Calculated properties

rev-vdW-DF2 gives Hf(CH3O)(MeCp)2(NH3) adsorbed on Hf/N-terminated HfN(100) a r_max(C–C), adsorbate-internal bonds of 1.50 Å, a d(Hf–O) in the adsorbate of 2.15 Å, a d(C–O) in the adsorbate of 1.42 Å and a d(Hf–N) in the adsorbate of 2.48 Å.
rev-vdW-DF2 predicts that Ru(hfac)2(CO)2 adsorbed on Ru(0001) precovered with 3.8 CO per nm² (1.59 nm² cell, hfac: hexafluoroacetylacetonate) has a r_max(C–C), adsorbate-internal bonds of 1.54 Å and a d_max(C-F) within the adsorbate of 1.40 Å.